Task: estimate the hybrid DFT (HSE06) result for O vacancy near the amorphous Al2O3/amorphous InGaZn4O7 interface (site in the amorphous Al2O3 film, 0.1 Å off interface 1, bonds to 2 aluminum and 2 zinc) (remark: one site in one model; a metastable level; not converged with the cell's size; this method missed its lab check; includes rebonding).
Answer: vertical level above valence band of amorphous InGaZn4O7 (charge 0 to +1) 1.06 eV, relaxation energy after the vertical transition (charge 0 to +1) 1.18 eV and mass-weighted displacement ΔQ between the charge states (+1/0) 13.0 amu^½ Å